First-principles data

compound & system & functional & remark & average low-frequency dielectric constant at constant strain & static relative permittivity ε$_{r}$ along the film normal at constant strain & average high-frequency dielectric constant ε$_{∞}$ & clamped static relative permittivity along a (long axis) & static relative permittivity ε$_{r}$ along the b axis at constant strain & static k value along the polar c axis at fixed strain \\
\hline
polar orthorhombic (Pca21) ZrO2 with Sr on 3.12% of the cation sites and compensating vacancies on 1.56% of the O sites & (001) film at +2% biaxial strain, one quasi-random Zr31SrO63 cell & r2SCAN meta-GGA & not checked against measurements & 29.0 & 31.3 & 4.95 & 23.1 & 32.8 & 31.3 \\